{"compound": "Y₈C₃NSe₄", "space_group": "R3̄m", "system": "Zr_Y (next to 2 C and 1 N), 12.5% Zr", "method": "LDA", "electronic density of states near the Fermi level (within about 0.4 eV) [states/eV per atom]": 0.258}